PBE0-D3(BJ)//ωB97X-D3(BJ) gives the gas-phase reaction Hf(MeCp)2(CH3)2 + SiF(OH)(OSiH3)2 → Hf(OSiF(OSiH3)2)(MeCp)2(CH3) + CH4 (second reactant: a molecular model of a silanol beside a fluoride; surface modeled: silica) (remark: not checked against measurements) an enthalpic barrier at 298 K from infinitely separated reactants along the singlet reaction path of -2.6 kJ mol⁻¹.
PBE0-D3(BJ)/SMD//B3LYP-D4 predicts that the aqueous cleavage of the Si-N bond of SiCl(OH)2-NHSiH3 (a cluster model of nitride with leftover Cl) by H3PO4 with H3O⁺ (extra explicit H2O: 3, etchant: 1 mol/L, preassociated, mechanism: associative) (remark: this method missed its lab check; ωB97M-V's Si-N barriers are far below those from measured etch rates) has a ΔG‡ at 25 °C (maximum rise in G from the reactants or any prior minimum) of 36.0 kJ mol⁻¹ and a log10 of the Eyring rate constant per bond (s⁻¹) at 25 °C and 1 M preassociated etchant of 6.5.